Crystal; Method; Remark; Result
Ge(111) [Fd-3m] with a Bi2Se3(0001) [R-3m] overlayer; r²SCAN+rVV10; -; shortest distance across 2.54 Å
NaCl(100) [Fm-3m] with an InGa3N4(010) [Cm] [wurtzite (11-20)] overlayer; r²SCAN+rVV10; -; "work of separation 0.992 J/m²; shortest distance across 2.30 Å; interface dipole 1.55 eV"
Cmcm ScGe(010) on P3m1 CuScS2(11-20); r²SCAN+rVV10; this method failed a lab check: work of separation; work of separation 1.28 J/m²
Ca4P2O(001) [I4/mmm]/SiO2(01-11) [P3221]; r²SCAN+rVV10 with HSE06 band edges; -; valence offset (film less substrate) 4.53 eV
F-43m CuCl(110) on P63/mmc BN(0001); r²SCAN+rVV10 with HSE06 band edges; -; "valence offset (film less substrate) 1.45 eV; conduction offset (film less substrate) -1.71 eV"
Sn(100) on top of polar orthorhombic hafnia-type ZrO2(100); r²SCAN+rVV10; -; spacing 2.19 Å
SrZrO3(010) [Pnma] with a Be(0001) [P63/mmc] overlayer; r²SCAN+rVV10; -; "shortest distance across 1.58 Å; interface dipole 2.15 eV"
SrTiO3(100) [Pm-3m] with a CuBSe2(101) [I-42d] overlayer; r²SCAN+rVV10; -; "work of separation 0.671 J/m²; shortest distance across 1.92 Å; interface dipole 0.521 eV"
PbPo(100) [Fm-3m] with a HgCdTe2(001) [P-4m2] [zincblende (100)] overlayer; r²SCAN+rVV10; -; "work of separation 0.471 J/m²; shortest distance across 3.35 Å; interface dipole 0.0810 eV"
CdP2(010) [Pna21] with a PbBr2(001) [Pnma] overlayer; r²SCAN+rVV10; -; "work of separation 0.466 J/m²; shortest distance across 2.61 Å; interface dipole 0.396 eV"
Au(111) on top of SnO2(100); r²SCAN+rVV10; -; spacing 2.07 Å
Cu(111) on top of NaTaO3(120); r²SCAN+rVV10 with HSE06 band edges; -; electron barrier 0.204 eV
ZrW2(111) [Fd-3m] with an Al(111) [Fm-3m] overlayer; r²SCAN+rVV10; -; "work of separation 4.36 J/m²; shortest distance across 2.70 Å; contact potential -0.950 eV"
Ag(111) on Ta-ended Ta2AlC(0001) (211 MAX structure); r²SCAN+rVV10; -; "work of separation 3.30 J/m²; work of adhesion (at most twice the metal's surface energy) 2.48 J/m²; contact angle 0 degrees; spacing 2.44 Å"
CdTe(110) [F-43m] with a TiSi(001) [Pnma] overlayer; r²SCAN+rVV10; -; "shortest distance across 2.70 Å; interface dipole -0.646 eV"
2D heterostructure GaTe/phosphorene; HSE06 with r²SCAN's spin-orbit shift; -; "calculated lower sheet's gap 1.55 eV; calculated upper sheet's gap 2.11 eV"